Al(CH3)3Cl* → Al(CH3)3* + Cl* on Rh(111); harmonic transition-state theory on r²SCAN+rVV10//rev-vdW-DF2 (remark: the same calculation in rev-vdW-DF2 missed its lab check on barriers; an earlier saddle may be higher; the saddle is mainly another motion than the bond's breaking; the slab's lower magnetic state isn't used; further bonds break past the saddle); log10 of the reverse reaction rate per site in s⁻¹ at unit coverages and 300 °C: -2.7
the reaction NO* → N* + O* on Cu(111); harmonic transition-state theory on rev-vdW-DF2 (remark: this method missed its lab check on barriers); decadic logarithm of the forward rate coefficient in s⁻¹ at 200 °C: -3.8; decadic logarithm of the forward rate coefficient in s⁻¹ at 300 °C: -1.0; decadic logarithm of the forward rate coefficient in s⁻¹ at 400 °C: 1.0; log10 of the reverse reaction rate per site in s⁻¹ at unit coverages and 300 °C: -1.5
the gas-phase dissociative electron attachment e⁻ + SnMe3 → SnMe2 + CH3⁻; B2GP-PLYP-D3(BJ)//ωB97X-D3(BJ) (remark: not checked against measurements); thermodynamic energy threshold E_thr at 0 K: 1.62 eV
clean (001) face of TiSi2 in the C54 structure, C atom (in C2H6N; bonded to 3 H and N; one of 6 alike) of reacted Sn(NMe2)4 (split into C2H6NSn (on Si and Ti), 2 × C2H6N (on Ti) and C2H6N (on Si)), coverage 0.64 per nm²; r²SCAN ΔSCF on r²SCAN+rVV10 geometries (remark: not checked against measurements; the thin slab distorts; the surface is metastable, as it has a lower form; other products may be lower); C 1s binding energy shift with respect to C bound to 3 H and one N in gas-phase TDMASn after adding the work function of the adsorbate-free surface: -1.71 eV; C 1s core-level shift excluding final-state screening (vs. C coordinated to 3 H and one N in Sn(NMe2)4 gas, adsorbate-free substrate work function added): 0.41 eV; final-state (screening) part of the C 1s shift (relative to C bonded to 3 H and N in gaseous Sn(NMe2)4, after adding the adsorbate-free surface's work function): -2.12 eV
chlorinated (-111)-oriented slab of monoclinic HfO2 with 9.2 × 10¹⁴ chlorine atoms per cm², reaction Hf* + Cl* + CH3SH(g) → Hf(SCH3)* + HCl(g) at a top Hf atom (originally bonded to 4 O and 3 Cl), 1.31 nm² cell; r²SCAN+rVV10 (remark: not checked against measurements; includes the strain of a crowded layer; may include a rearrangement of the surface); reaction energy of the ligand's uptake: 0.11 eV
antipolar Pbca phase of Hf0.5Zr0.5O2 with Pb substituted on 9.38% of the cation sites and 4.69% of the O sites vacant for charge compensation, stress-free, one quasi-random Zr15Hf14Pb3O61 cell; r²SCAN+rVV10; effective CN of O: 3.3; mean bond length at O sites: 2.136 Å
reaction of H2O2 with Ge(OGeH3)(OH)2–OGeH3 (model compound for GeO2) in water that cleaves the Ge–O linkage but not the reagent's O–O bond, 3 further explicit waters, etchant at 1 mol/L, associative path; r²SCAN-D4/SMD//B3LYP-D4 (remark: this method missed its lab check); Gibbs free energy of the reactant complex relative to the separated reactants at 25 °C: 8.9 kJ mol⁻¹; Gibbs free energy of the first transition state (Ge-O bond formation and 3 H transfers) relative to the separated reactants at 25 °C: 52.7 kJ mol⁻¹; ΔG of the first intermediate (adduct) vs. separated reactants at 25 °C: 28.0 kJ mol⁻¹; relative Gibbs energy of the adduct INT2 (25 °C, separated reactants as zero): 27.9 kJ mol⁻¹; Gibbs energy of the Ge–O cleavage transition state (TS2) at 25 °C measured from the reactants at infinite separation: 41.1 kJ mol⁻¹; Gibbs energy ΔG of the post-reactive complex relative to the reactants at infinite separation (25 °C): 33.1 kJ mol⁻¹
octafluorocyclobutane adsorbed on amorphous Al2O3 with 7.2 OH per nm², coverage 0.90 per nm², intact; r²SCAN+rVV10 (remark: one small patch, and a learned potential made the glass; the surface is metastable, as it has a lower form; a bond of the surface opens); net charge of the adsorbed species by Bader partitioning: -0.05 e; vacuum level shift ΔE_vac due to adsorption: 0.04 eV